DFT results

At the DFT (r2SCAN) level, Co4NiGe [P-6m2, no. 187] (at a pressure of 5 GPa) shows a net magnetic moment μ of 1.14 Bohr magnetons per atom.
At the DFT-LDA level, a 2D sheet of WV2S6 shows a net magnetic moment μ of 0.00 Bohr magnetons per atom.
At the DFT (PBEsol) level, Pd4FePt3 [I4/mmm, no. 139] shows a net magnetic moment μ of 0.62 Bohr magnetons per atom.
According to revPBE, FeCoNi2 [Pmmm, no. 47] (lattice fixed to that of FeCoPt2) has a net magnetic moment μ of 1.55 Bohr magnetons per atom.